## monoclinic AlAs$_4$GaIn$_4$P$_2$ [Cm], +0.75% (001) biaxial strain
HSE results
theoretical bandgap: 0.85 eV

## hexagonal RhSnTi [P6$_3$/mmc]
GGA-PBEsol results
electrical resistivity at 300 K: 24.5 μΩ·cm

## orthorhombic ordered YSc$_{0.5}$In$_{0.5}$N$_2$ [Pmmm]
MACE-MPA-0+D3(BJ) (machine-learned potential) results
softest optical mode frequency at q = 0 (negative if unstable): 20.18 1/cm

## PtRh2Al4 [Cmmm]
mBEEF results
electronic DOS in a window of about ±0.2 eV centered on the Fermi energy: 0.305 states/eV per atom